compound & system & method & remark & result \\
\hline
unpassivated Si(100) reconstructed into asymmetric dimers with p(2×2) periodicity & band of the antisymmetric C-H stretch of CH3 bonded to Si (6 modes per cell) at the reacting site after the step SiMe3(NMe2) → SiMe3* + NMe2*, computational cell 1.2 nm² in area & r2SCAN+rVV10 & not checked against measurements; this method's intensities are noisy on Si and Ge, and weak ones by twofold or more; the product may have lower forms & infrared intensity (per cell, field normal to the surface) 12 km/mol \\
amorphous SiO$_{2}$ slab bearing 4.1 OH per square nanometer of surface & band of the bend of OH bonded to Si (the highest in wavenumber of 3 such; one mode per cell) at the reacting site after the step O-H* + SiH3(NiPr2) → O-SiH3* + HNiPr2, computational cell 1.5 nm² in area & PBEsol & not checked against measurements; one small patch, and a learned potential made the glass; the product may have lower forms; rough, from few k-points & infrared intensity (per cell, summed over both in-plane directions) 160 km/mol \\